Computed values

Q: What does r2SCAN+U ΔSCF, scaled to measurement give for Rb2LiPS4 (P42/nnm)?
A: The estimated lowest Eu²⁺ 4f→5d absorption energy is 2.48 eV.

Q: What does r2SCAN+U ΔSCF, scaled to measurement give for AlSrH<sub>4</sub>Cl (P3m1)?
A: The estimated lowest Eu²⁺ 4f→5d absorption energy is 3.29 eV.